Task: estimate the ωB97M-V/SMD//B3LYP-D4 with no outer waters result for the [Cu(NH₃)(H₂O)₅]³⁺ complex in water (octahedral, triplet).
Answer: Wiberg bond order from Cu to ammonia 0.40, lowest Wiberg bond order from Cu to water 0.16 and highest Wiberg bond order from Cu to water 0.24